Computed values

Q: What does r2SCAN meta-GGA give for a (100) slab of TaVO5 (#85) (6.8 Å film) (remark: doubtful: it includes the strain energy of another functional's geometry)?
A: The E_surf is 0.66 J/m2.

Task: estimate the HISS result for a (101) slab of Au2SiTe4 (#121) (5.2 Å film) (remark: doubtful: it includes the strain energy of another functional's geometry).
Answer: E_surf 0.20 J/m2

Task: estimate the HISS result for a (010) slab of CsZnInP2 (#12) (6.2 Å film) (remark: doubtful: it includes the strain energy of another functional's geometry).
Answer: E_surf 0.55 J/m2

Q: What does r²SCAN+D3(BJ)-ATM give for a (010) slab of K2SrZn2S4 (#12) (6.0 Å film)?
A: The E_surf is 0.69 J/m2.

Task: estimate the r²SCAN+D3(BJ)-ATM result for a (100) slab of Ga4Al2AsSb5 (#5) (6.4 Å film) (remark: doubtful: it includes the strain energy of another functional's geometry).
Answer: E_surf 0.76 J/m2

Task: estimate the HSE06 hybrid DFT result for the (10-10) surface of Rh2Pd7 (P-31m) (16.3 Å film) (remark: doubtful: it includes the strain energy of another functional's geometry).
Answer: E_surf 1.73 J/m2

Task: estimate the PET-MAD-S 1.6 (machine-learned potential) result for a (11-20) slab of InSn (#187) (4.9 Å film) (remark: doubtful: the cells may differ in a second way, such as a distortion that only some of them made, so their differences needn't come from the stated change).
Answer: E_surf 0.37 J/m2

Task: estimate the MEAM (force field) result for a (100) slab of MnCo4Ni4 (#139) (11.1 Å film).
Answer: E_surf 1.94 J/m2

Task: estimate the r²SCAN+rVV10 result for a (001) slab of Y4Ge2N (#139) (7.5 Å film).
Answer: E_surf 1.06 J/m2

Task: estimate the BEEF-vdW result for a (110) slab of Mn3Co5Ni2 (#123) (3.4 Å film) (remark: not the ground state; doubtful: it includes the strain energy of another functional's geometry).
Answer: E_surf 2.00 J/m2

Task: estimate the HSE06 hybrid DFT result for a (100) slab of Zn2CdTe3 (#36) (13.1 Å film).
Answer: E_surf 0.22 J/m2

Q: What does r2SCAN meta-GGA give for the (11-20) surface of Ga2BP3 (P3m1) (3.6 Å film)?
A: The E_surf is 0.53 J/m2.

Q: What does r²SCAN+SOC give for a (110) slab of ZrTiPdIn (#99) (10.6 Å film)?
A: The E_surf is 1.41 J/m2.

Q: What does PET-OMat-S (machine-learned potential) give for a (100) slab of Mo2Rh2Pt5 (#12) (16.5 Å film)?
A: The E_surf is 2.06 J/m2.

Q: What does HSE06 hybrid DFT give for a (11-20) slab of CdZn3Se2Te2 (#160) (6.3 Å film)?
A: The E_surf is 0.30 J/m2.

Task: estimate the PET-OMat-S (machine-learned potential) result for a (001) slab of SrCaAg (#12) (14.5 Å film).
Answer: E_surf 0.39 J/m2

Task: estimate the r2SCAN meta-GGA result for a (001) slab of lithium scandium tetrafluoride (#88) (10.0 Å film).
Answer: E_surf 0.54 J/m2

Q: What does rVV10+SOC give for the (001) surface of NbVB (I4/mmm) (19.5 Å film)?
A: The E_surf is 3.29 J/m2.

Q: What does r2SCAN meta-GGA give for a (11-20) slab of La3ZnN (#167) (3.5 Å film)?
A: The E_surf is 0.97 J/m2.

Task: estimate the r²SCAN+D3(BJ) result for a (010) slab of Ba3MoO6 (#12) (12.1 Å film) (remark: doubtful: the cells may differ in a second way, such as a distortion that only some of them made, so their differences needn't come from the stated change).
Answer: E_surf 0.78 J/m2

Q: What does HSE06 hybrid DFT give for a (010) slab of TaNb2Mo3 (#35) (11.4 Å film) (remark: doubtful: it includes the strain energy of another functional's geometry)?
A: The E_surf is 2.78 J/m2.

Q: What does vdW-DF3-opt1 give for a (100) slab of Rb2NiSb2 (#63) (7.3 Å film) (remark: doubtful: it includes the strain energy of another functional's geometry)?
A: The E_surf is 0.24 J/m2.

Task: estimate the WC result for a (110) slab of V8Ru (#139) (12.6 Å film) (remark: doubtful: it includes the strain energy of another functional's geometry).
Answer: E_surf 3.12 J/m2

Task: estimate the r2SCAN meta-GGA result for a (100) slab of CaNi3Sb2 (#12) (14.2 Å film).
Answer: E_surf 1.07 J/m2